formula  symmetry  system  method  work of adhesion at the interface with Al(001) calculated with the r2SCAN functional [J m⁻²]  W_ad/W_coh with Al(001) (r2SCAN)  r2SCAN interface energy with Al(001) [J m⁻²]
GaSbO4  I41md  partner: Al(001), face: (1 0 0)  r2SCAN  1.85  0.862  0.46